Calculated properties

| formula | symmetry | system | theory | result |
|---|---|---|---|---|
| AuCs2O | Pnnm, no. 58 | - | DFT-r2SCAN | theoretical energy gap 2.05 eV |
| Mn4S8Ta | C2/m, no. 12 | - | DFT-r2SCAN | volume 19.4 Å³/atom |
| FeO(OH) | I41md | - | a study of an altermagnet's splitting in HSE06 (with r2SCAN+U's k-mesh correction) | average altermagnetic splitting ⟨ΔE⟩ from HSE06 0.077 eV |
| IrSbTa | F-43m, no. 216 | - | DFT-PBE | crystal density 13.43 g/cc; cohesive energy per atom 6.24 eV per atom; DOS at the Fermi level 1.69 per eV per atom |
| AlGe3KO8 | P-3m1, no. 164 | - | r2SCAN+rVV10 | theoretical energy gap 4.67 eV |
| FOTi | P2_1/m, no. 11 | - | r2SCAN+rVV10 | elastic shear modulus 48 GPa; E 118 GPa |
| Cs2S2 | Immm, no. 71 | - | DFT-r2SCAN | E_f -1.13 eV per atom |
| HfI7Mo | C2/m, no. 12 | - | r2SCAN+rVV10 | largest site-resolved magnetic moment 2.28 Bohr magnetons; saturation magnetization 0.00 T; min(E_non-FM) − E_FM -9 meV per magnetic atom |
| MoCrB4 | R-3m | no spin | DFT-r2SCAN | crystal density 6.13 g/cc; cohesive energy per atom 5.98 eV per atom; DOS at the Fermi level 0.396 per eV per atom |
| Gd2RhAs2 | P63/mmc | - | DFT-r2SCAN | largest site-resolved magnetic moment 7.04 Bohr magnetons; saturation magnetization 0.00 T; spin polarization ratio at the Fermi energy (absolute value) 0.0 %; min(E_non-FM) − E_FM -6 meV per magnetic atom |
| NH4FeSe2 | C2/m | - | r2SCAN+rVV10 | volume 13.7 Å³/atom |
| F7FeKMn | Imma, no. 74 | - | r2SCAN+U | volume 14.9 Å³/atom |